First-principles data

ScIn3O6 in No. 146
functional: r2SCAN+rVV10
electron density-of-states effective mass: 0.29 m_e
hole DOS mass: 14.05 m_e
minimum interband spacing to the next-higher band over near-edge electron states: 2.79 eV
effective electron mass m_n* in the direction of lowest mass: 0.29 m_e
heaviest principal electron mass: 0.32 m_e
magnitude of the exchange splitting of the conduction band edge: 0.00 eV

CdClF in No. 166
functional: r2SCAN+rVV10
electron density-of-states effective mass: 0.40 m_e
hole DOS mass: 7.19 m_e
minimum interband spacing to the next-higher band over near-edge electron states: 2.13 eV
effective electron mass m_n* in the direction of lowest mass: 0.41 m_e
heaviest principal electron mass: 0.43 m_e
magnitude of the exchange splitting of the conduction band edge: 0.00 eV

MgSb2Te4 in No. 166
functional: r2SCAN+rVV10
electron density-of-states effective mass: 0.60 m_e
hole DOS mass: 0.42 m_e
minimum interband spacing to the next-higher band over near-edge electron states: 0.30 eV
effective electron mass m_n* in the direction of lowest mass: 0.20 m_e
heaviest principal electron mass: 0.27 m_e
magnitude of the exchange splitting of the conduction band edge: 0.00 eV

Rb2KAlF6 in Fm-3m
functional: r2SCAN
electron density-of-states effective mass: 0.50 m_e
hole DOS mass: 27.39 m_e
minimum interband spacing to the next-higher band over near-edge electron states: 2.14 eV
effective electron mass m_n* in the direction of lowest mass: 0.51 m_e
heaviest principal electron mass: 0.51 m_e
magnitude of the exchange splitting of the conduction band edge: 0.00 eV

ordered GaSe0.75S0.25 in No. 186
functional: r2SCAN+rVV10
electron density-of-states effective mass: 1.24 m_e
hole DOS mass: 0.89 m_e
minimum interband spacing to the next-higher band over near-edge electron states: 0.00 eV
effective electron mass m_n* in the direction of lowest mass: 0.39 m_e
heaviest principal electron mass: 0.51 m_e
magnitude of the exchange splitting of the conduction band edge: 0.00 eV

Sn5O6 in No. 14
functional: r2SCAN+rVV10
electron density-of-states effective mass: 1.17 m_e
hole DOS mass: 1.74 m_e
minimum interband spacing to the next-higher band over near-edge electron states: 0.06 eV
effective electron mass m_n* in the direction of lowest mass: 0.30 m_e
heaviest principal electron mass: 1.50 m_e
magnitude of the exchange splitting of the conduction band edge: 0.00 eV

alpha-silver orthovanadate
functional: r2SCAN+rVV10, without spin-orbit coupling, at 300 K
electron density-of-states effective mass: 2.64 m_e
hole DOS mass: 2.45 m_e

SnGe2O6 in C2/c
functional: r2SCAN+rVV10
electron density-of-states effective mass: 0.34 m_e
hole DOS mass: 3.62 m_e
minimum interband spacing to the next-higher band over near-edge electron states: 3.10 eV
effective electron mass m_n* in the direction of lowest mass: 0.32 m_e
heaviest principal electron mass: 0.37 m_e
magnitude of the exchange splitting of the conduction band edge: 0.00 eV

alpha-zinc chloride
functional: a calculation of effective masses (r2SCAN on HSE06+D3's structure, without spin-orbit coupling)
electron density-of-states effective mass: 0.44 m_e
hole DOS mass: 3.72 m_e
mean hole effective mass m_h*: 2.01 m_e
minimum interband spacing to the next-higher band over near-edge electron states: 2.08 eV
effective electron mass m_n* in the direction of lowest mass: 0.45 m_e
heaviest principal electron mass: 0.45 m_e

Bi2MgO5 in No. 61
functional: r2SCAN
electron density-of-states effective mass: 0.45 m_e
hole DOS mass: 7.70 m_e
minimum interband spacing to the next-higher band over near-edge electron states: 0.27 eV
effective electron mass m_n* in the direction of lowest mass: 0.43 m_e
heaviest principal electron mass: 0.51 m_e
magnitude of the exchange splitting of the conduction band edge: 0.00 eV

Ba2TiOF6 in No. 12
functional: r2SCAN+U+rVV10, without spin-orbit coupling, at 300 K
electron density-of-states effective mass: 12.82 m_e
hole DOS mass: 35.39 m_e

barium yttrium oxide in No. 62
functional: r2SCAN+rVV10
electron density-of-states effective mass: 0.73 m_e
hole DOS mass: 3.46 m_e
minimum interband spacing to the next-higher band over near-edge electron states: 0.40 eV
effective electron mass m_n* in the direction of lowest mass: 0.40 m_e
heaviest principal electron mass: 1.15 m_e
magnitude of the exchange splitting of the conduction band edge: 0.00 eV

MoAs14O24 in No. 1
functional: a calculation of effective masses (r2SCAN on HSE06's structure, without spin-orbit coupling)
electron density-of-states effective mass: 9.16 m_e
hole DOS mass: 18.69 m_e
minimum interband spacing to the next-higher band over near-edge electron states: 0.16 eV
effective electron mass m_n* in the direction of lowest mass: 20.93 m_e
magnitude of the exchange splitting of the conduction band edge: 0.00 eV
vertical energy gap from the conduction band edge to the next band up: 0.26 eV

InSbTe3 in No. 160
functional: r2SCAN+rVV10
electron density-of-states effective mass: 0.47 m_e
hole DOS mass: 2.95 m_e
minimum interband spacing to the next-higher band over near-edge electron states: 1.16 eV
effective electron mass m_n* in the direction of lowest mass: 0.17 m_e
heaviest principal electron mass: 0.24 m_e
magnitude of the exchange splitting of the conduction band edge: 0.00 eV

MgHg2Te3 in No. 9
functional: r2SCAN+rVV10
electron density-of-states effective mass: 0.07 m_e
hole DOS mass: 1.43 m_e
minimum interband spacing to the next-higher band over near-edge electron states: 0.85 eV
effective electron mass m_n* in the direction of lowest mass: 0.08 m_e
heaviest principal electron mass: 0.08 m_e
magnitude of the exchange splitting of the conduction band edge: 0.00 eV

SrBiO3 in No. 146
functional: r2SCAN, without spin-orbit coupling, at 300 K
electron density-of-states effective mass: 6.27 m_e
hole DOS mass: 26.99 m_e

MgAl2Se2S2 in No. 166
functional: r2SCAN+rVV10
electron density-of-states effective mass: 1.31 m_e
hole DOS mass: 6.42 m_e
minimum interband spacing to the next-higher band over near-edge electron states: 0.05 eV
effective electron mass m_n* in the direction of lowest mass: 0.33 m_e
heaviest principal electron mass: 1.11 m_e
magnitude of the exchange splitting of the conduction band edge: 0.00 eV

pyrite-type magnesium ditelluride in No. 205
functional: a calculation of effective masses (r2SCAN on HSE06's structure, without spin-orbit coupling)
electron density-of-states effective mass: 0.57 m_e
hole DOS mass: 3.14 m_e
mean hole effective mass m_h*: 0.58 m_e
minimum interband spacing to the next-higher band over near-edge electron states: 0.82 eV
effective electron mass m_n* in the direction of lowest mass: 0.64 m_e
heaviest principal electron mass: 0.64 m_e

MgGaAlTe4 in No. 82
functional: a calculation of effective masses (r2SCAN on HSE06's structure, without spin-orbit coupling)
electron density-of-states effective mass: 0.39 m_e
hole DOS mass: 3.80 m_e
mean hole effective mass m_h*: 1.01 m_e
minimum interband spacing to the next-higher band over near-edge electron states: 0.87 eV
effective electron mass m_n* in the direction of lowest mass: 0.36 m_e
heaviest principal electron mass: 0.44 m_e

BiIrSe in No. 198
functional: r2SCAN
electron density-of-states effective mass: 1.38 m_e
hole DOS mass: 2.22 m_e
minimum interband spacing to the next-higher band over near-edge electron states: 0.00 eV
effective electron mass m_n* in the direction of lowest mass: 0.36 m_e
heaviest principal electron mass: 0.36 m_e
magnitude of the exchange splitting of the conduction band edge: 0.00 eV

CaCdF4 in No. 141
functional: r2SCAN+rVV10
electron density-of-states effective mass: 0.53 m_e
hole DOS mass: 8.51 m_e
minimum interband spacing to the next-higher band over near-edge electron states: 3.21 eV
effective electron mass m_n* in the direction of lowest mass: 0.53 m_e
heaviest principal electron mass: 0.54 m_e
magnitude of the exchange splitting of the conduction band edge: 0.00 eV

InAlO3 in No. 194
functional: a calculation of effective masses (r2SCAN on HSE06's structure, without spin-orbit coupling)
electron density-of-states effective mass: 0.30 m_e
hole DOS mass: 6.21 m_e
mean hole effective mass m_h*: 2.01 m_e
minimum interband spacing to the next-higher band over near-edge electron states: 1.46 eV
effective electron mass m_n* in the direction of lowest mass: 0.30 m_e
heaviest principal electron mass: 0.31 m_e

Mg2NbN3 in No. 15
functional: a calculation of effective masses (r2SCAN on HSE06's structure, without spin-orbit coupling)
electron density-of-states effective mass: 1.18 m_e
hole DOS mass: 0.78 m_e
mean hole effective mass m_h*: 0.73 m_e
minimum interband spacing to the next-higher band over near-edge electron states: 1.22 eV
effective electron mass m_n* in the direction of lowest mass: 0.38 m_e
heaviest principal electron mass: 1.20 m_e

Li2TiCl6 in No. 162
functional: r2SCAN+rVV10
electron density-of-states effective mass: 13.96 m_e
hole DOS mass: 4.00 m_e
minimum interband spacing to the next-higher band over near-edge electron states: 0.03 eV
effective electron mass m_n* in the direction of lowest mass: 5.79 m_e
heaviest principal electron mass: 12.91 m_e
magnitude of the exchange splitting of the conduction band edge: 0.00 eV